Calculated properties

Calculations on a neutral In interstitial in In8P5As3 (space group P3m1) (48-atom cell, from the pure elements) with HSE (remark: doubtful: it includes the strain energy of another functional's geometry) yield a defect formation energy of 3.0 eV.

With vdW-DF2, we obtain for CdGa2GeO6 (space group C2/c) a calculated E<sub>g</sub> (direct) of 1.804 eV.

Calculations on ZrCr<sub>6</sub>P<sub>4</sub> (space group P-6m2) with optPBE-vdW yield an electronic density of states near the Fermi level (within about 0.4 eV) of 1.114 states/eV per atom.

Calculations on Ca<sub>2</sub>Ag<sub>4</sub>Sn<sub>3</sub>Ge (space group Amm2) with MS-PBEl (remark: doubtful: it includes the strain energy of another functional's geometry) yield a ΔH<sub>mix</sub> relative to CaAg<sub>2</sub>Ge<sub>2</sub> (I4/mmm) and CaAg<sub>2</sub>Sn<sub>2</sub> (I4/mmm) of 2.658 meV per atom.

Calculations on GdAgIn (space group P-62m) with GGA-PBEsol yield an atomic volume of 23 Å³/atom.

Calculations on a 2D sheet of Sr<sub>2</sub>SeBr<sub>2</sub> (space group R-3m) (3-layer stack) with LDA (VWN) yield a calculated bandgap energy of 3.3 eV.

With OFR2, we obtain for the AuCu<sub>3</sub> (1 0 0) surface (space group I4/mmm) (film thickness 3.7 Å) a calculated bandgap energy of 0.0 eV. Experiment gives bulk AuCu3 (Fm-3m) a band gap of 0 eV (a metal, no gap).

With GGA-PBEsol, we obtain for In at the Ir position in La<sub>2</sub>RuIr<sub>3</sub> (space group P6<sub>3</sub>/mmc) (x_In = 16.7%) an electronic density of states near the Fermi level (within about 0.4 eV) of 0.795 states/eV per atom.

With r²SCAN, we obtain for the HfPdAgIn (1 1 0) surface (space group F-43m) (film thickness 11.6 Å) a mean NN distance of 2.751 Å, a separation of the film's two opposite outermost atomic planes of 10.47 Å and a min. internuclear distance of 2.617 Å.

Calculations on CaMg<sub>2</sub>P<sub>2</sub>O<sub>8</sub> (space group P-3) with HISS yield a calculated bandgap energy of 7.8 eV.

Calculations on a sheet of MgBrAt (space group C2/m) (1 layer) with optPBE-vdW (remark: doubtful) yield an orientationally averaged effective hole mass (harmonic average) of 0.424 m0.

With r²SCAN, we obtain for Lu at the Ca position in CaTi<sub>2</sub>O<sub>4</sub> (space group Cmcm) (1-in-6 replacement) a substitutional energy of 0.2 eV.

With r²SCAN, we obtain for a neutral In vacancy (site 3 of 4) in In<sub>4</sub>Al<sub>4</sub>P<sub>7</sub>As (space group Pm) (32-atom host supercell, chemical potentials taken from the elemental phases) a defect formation energy of 4.1 eV.

With GGA-PBEsol, we obtain for a neutral Zn vacancy in Cd<sub>3</sub>ZnS<sub>2</sub>Te<sub>2</sub> (space group P3m1) (32-atom supercell) (remark: doubtful) a total spin moment per cell of 0.222 Bohr magnetons and a largest atomic spin magnetic moment of 0.050 Bohr magnetons.

Calculations on a (110) thin film of MnPtCuAl (roughly 11 angstroms thick) with PBEsol+DMFT yield a maximum long-time d-shell magnetic moment in the paramagnetic phase of 3.873 Bohr magnetons and a largest equal-time local magnetic moment of any d shell of 3.961 Bohr magnetons.

Calculations on a (110) thin film of Mg<sub>4</sub>ZnGa (approximately 12 Å thick, with Si on the outermost Ga sites) with HSE12 yield a calculated bandgap energy of 0.0 eV.